Computed values

PBEsol predicts that NaTi7Al4N4 (Pm, #6) (dopants on nearby sites) (remark: doubtful) has a defect pairing energy (negative when pairing is favourable) of -0.263 eV.
PBEsol gives MgGa5AlN2P5 (P1, #1) (distant pair) (remark: doubtful) a defect pairing energy (negative when pairing is favourable) of -1.184 eV.
PET-OMAD-S (machine-learned potential) predicts that Ta16V2N9 (Cm, #8) (distant pair) has a defect pairing energy (negative when pairing is favourable) of -0.043 eV.
HSE06+D3(BJ) predicts that Nb3W9S16Cl2Te6 (Cm, #8) (distant pair) (remark: doubtful: it includes the strain energy of another functional's geometry) has a defect pairing energy (negative when pairing is favourable) of -0.804 eV.
HSE06 predicts that La3Pd3Ag3Al5Ga (Cm, #8) (dopants on nearby sites) (remark: doubtful: it includes the strain energy of another functional's geometry) has a defect pairing energy (negative when pairing is favourable) of 0.024 eV.
PBEsol predicts that ScAg5O9 (P1, #1) (distant pair) has a defect pairing energy (negative when pairing is favourable) of -0.154 eV.
BEEF-vdW gives Ca3Mn6S2I16 (P1) (far pair) (remark: doubtful: it includes the strain energy of another functional's geometry) a defect pairing energy (negative when pairing is favourable) of -0.168 eV.
HSE06 gives Ba7ZrCa4Au4 (Fmm2, #42) (dopants on nearby sites) (remark: doubtful: it includes the strain energy of another functional's geometry) a defect pairing energy (negative when pairing is favourable) of -0.206 eV.
MACE-MPA-0 (machine-learned potential) predicts that CsK11Ga12H12 (C2/m) (middle pair) has a defect pairing energy (negative when pairing is favourable) of -0.048 eV.
PET-OMAD-S (machine-learned potential) gives Nb6PtB7 (C2/c, #15) (distant pair) a defect pairing energy (negative when pairing is favourable) of 0.272 eV.
MS-PBEl predicts that Hg3Zn5FeSe9 (P3, #143) (distant pair) (remark: doubtful: it includes the strain energy of another functional's geometry) has a defect pairing energy (negative when pairing is favourable) of 0.073 eV.
PBEsol predicts that Ta11TiAl3C9 (Cm, #8) (dopants on nearby sites) (remark: doubtful: the reference from which the result counts may be unsound) has a defect pairing energy (negative when pairing is favourable) of 0.302 eV.
HSE06 gives Ti9In2Pd16 (C2/m) (far pair) (remark: doubtful: it includes the strain energy of another functional's geometry) a defect pairing energy (negative when pairing is favourable) of 0.176 eV.
r2SCAN+rVV10 gives Mg7CoGe6O21 (P1, #1) (distant pair) (remark: doubtful: it includes the strain energy of another functional's geometry) a defect pairing energy (negative when pairing is favourable) of -0.013 eV.
SevenNet-0 (machine-learned potential) gives Nb9Bi2S16 (Cm, #8) (middle one of the dopant pairs) (remark: doubtful: it includes the strain energy of another functional's geometry) a defect pairing energy (negative when pairing is favourable) of -0.006 eV.
SevenNet-l3i5 (machine-learned potential) predicts that Mg2Zn5FeSe4Te4 (Cm, #8) (dopants on nearby sites) (remark: doubtful: the cells may differ in a second way, such as a distortion that only some of them made, so their differences needn't come from the stated change) has a defect pairing energy (negative when pairing is favourable) of -0.017 eV.